Relaxed structures from a DFT study of the aqueous cleavage of the In-O bond of In(OH)2(H2O)-OIn(OH)2(H2O) (a cluster model of In2O3) by H3PO4; 3 further explicit waters

They can include metastable forms and fragments. Learned potentials proposed many of the starting structures.

An intermediate (17 H, 2 In, 14 O and 1 P atoms, singlet), relaxed in B3LYP-D4 in a continuum of water:
34
pbc="F F F"
O 0.409 -1.837 -2.468
In -0.166 0.33 -2.436
O 0.461 0.85 -4.334
O 1.845 0.64 -1.482
O -1.306 -0.203 -0.713
In -0.564 0.219 1.286
O -0.607 2.263 0.837
O -0.163 0.529 3.472
O -2.176 -0.047 -3.511
O 1.498 -2.627 -0.293
P 1.333 -1.902 1.044
O -0.168 -1.916 1.528
O 2.261 -2.441 2.125
O 1.557 -0.337 0.849
O -2.713 0.002 1.992
O 1.732 -1.075 4.339
O -0.704 2.4 -1.727
H 0.846 -2.142 -1.582
H 1.414 1.024 -4.316
H 2.053 1.582 -1.375
H 1.811 0.244 -0.537
H 0.147 2.724 1.236
H 0.109 1.438 3.678
H -2.954 0.119 -2.953
H -2.305 0.489 -4.311
H -1.544 -1.142 -0.759
H 1.962 -1.638 3.537
H 1.046 -2.039 -3.171
H -3.363 0.139 1.281
H -2.965 0.616 2.702
H 0.568 -0.076 3.827
H 1.386 -1.694 4.999
H -0.107 3.086 -2.065
H -0.632 2.424 -0.699

An intermediate (17 H, 2 In, 14 O and 1 P atoms, singlet), relaxed in B3LYP-D4 in a continuum of water:
34
pbc="F F F"
O 2.122 -0.179 -2.624
In 0.167 0.527 -2.675
O -0.494 1.067 -4.543
O -1.79 -1.188 1.104
O -1.297 0.689 -1.139
In -0.65 0.763 0.929
O 0.14 2.674 0.572
O -0.292 0.692 3.128
O -0.458 -1.671 -2.637
O 2.508 -1.9 -0.758
P 1.381 -1.826 0.368
O 0.082 -2.433 -0.201
O 1.902 -2.564 1.582
O 1.163 -0.316 0.653
O -2.661 1.671 1.542
O 0.964 -1.496 3.841
O 0.866 2.534 -1.888
H 2.367 -1.217 -1.513
H -2.808 2.549 1.149
H -1.167 -1.824 0.619
H -1.847 -1.508 2.019
H 0.877 2.863 1.172
H 0.189 -0.15 3.422
H 0.058 -2.216 -3.252
H -0.254 -2.025 -1.707
H -1.983 0.015 -1.261
H 1.35 -1.911 3.014
H 2.739 0.558 -2.501
H -3.426 1.134 1.273
H -1.432 1.308 -4.496
H -1.103 0.75 3.658
H 1.723 -1.296 4.409
H 0.605 2.649 -0.896
H 0.459 3.275 -2.364

The products' complex (17 H, 2 In, 14 O and 1 P atoms, singlet), relaxed in B3LYP-D4 in a continuum of water:
34
pbc="F F F"
O 1.908 -1.84 -2.274
In 0.648 -0.088 -2.867
O 1.267 0.411 -4.753
O 1.976 0.941 -1.454
O -1.007 -1.303 -2.544
In -1.093 0.329 1.076
O -1.311 2.062 -0.065
O -3.082 0.236 2.171
O -2.31 -0.723 -0.463
O 1.421 -2.494 0.131
P 1.106 -1.495 1.243
O -0.393 -1.617 1.726
O 2.071 -1.598 2.417
O 1.074 -0.011 0.673
O -0.556 1.405 2.972
O 1.512 0.313 4.15
O -0.654 1.689 -2.51
H 1.723 -2.094 -1.287
H 1.759 -0.328 -5.142
H 1.826 1.9 -1.426
H 1.687 0.568 -0.53
H -0.788 2.788 0.309
H -3 0.284 3.139
H -3.054 -0.18 -0.767
H -1.774 -0.974 -1.317
H -0.741 -2.235 -2.515
H 1.756 -0.447 3.535
H 2.859 -1.659 -2.333
H -0.334 2.336 2.812
H 0.245 0.999 3.443
H -3.6 -0.566 1.986
H 1.261 -0.101 4.989
H -0.916 1.843 -1.52
H -1.487 1.651 -3.007

The products' complex (17 H, 2 In, 14 O and 1 P atoms, singlet), relaxed in B3LYP-D4 in a continuum of water:
34
pbc="F F F"
O 0.152 0.916 3.377
In 0.372 -0.333 -2.51
O 0.569 -0.245 -4.557
O 1.066 1.375 -1.509
O -0.863 -1.814 -1.714
In -1.144 0.364 1.58
O -0.66 2.136 0.285
O -2.845 1.206 2.381
O 2.278 -1.475 -2.105
O 2.254 -0.462 2.662
P 2.04 -0.517 1.16
O 0.532 -0.636 0.792
O 2.516 0.915 0.597
O 2.807 -1.607 0.428
O -1.688 0.779 -2.697
O -2.301 -0.426 -0.159
O -1.525 -1.639 2.673
H 0.36 1.863 3.428
H 1.435 -0.597 -4.811
H 1.34 2.055 -2.143
H 0.014 1.901 -0.438
H -0.284 2.882 0.778
H -2.689 1.416 3.314
H 2.25 -2.375 -2.466
H 2.503 -1.569 -1.112
H -0.321 -2.457 -1.231
H 2.054 1.137 -0.272
H 1.034 0.436 3.234
H -1.583 1.737 -2.818
H -2.155 0.672 -1.843
H -1.758 -1.097 -0.733
H -3.144 -0.846 0.074
H -0.709 -2.154 2.793
H -1.905 -1.541 3.562

The reactants' complex (17 H, 2 In, 14 O and 1 P atoms, singlet), relaxed in B3LYP-D4 in a continuum of water:
34
pbc="F F F"
O 2.061 -0.555 2.257
In 1.942 -0.979 0.057
O 3.345 -2.485 0.221
O 3.628 0.502 -0.518
O 0.702 0.73 -0.11
In -1.038 1.042 1.13
O -1.837 -0.811 0.514
O 0.176 1.088 2.82
O -2.948 1.333 2.459
O -0.144 0.575 -2.686
P -1.639 0.411 -2.931
O -2.177 -0.827 -2.073
O -2.388 1.699 -2.365
O -2.071 0.197 -4.346
O -1.686 2.621 -0.056
O 1.562 -1.314 -2.161
O 0.227 -2.34 0.584
H 1.335 0.109 2.555
H 3.757 -2.637 -0.642
H 3.403 1.429 -0.333
H 4.473 0.34 -0.067
H -2.643 -1.065 0.988
H -0.329 0.899 3.625
H 2.913 -0.182 2.534
H -3.013 0.679 3.176
H 0.395 0.797 -1.049
H 1.219 -2.201 -2.353
H -2.967 2.198 2.902
H -2.09 2.047 -1.448
H -2.465 3.049 0.33
H 0.857 -0.658 -2.472
H -2.037 -0.788 -1.069
H -0.652 -1.824 0.567
H 0.132 -3.076 -0.04
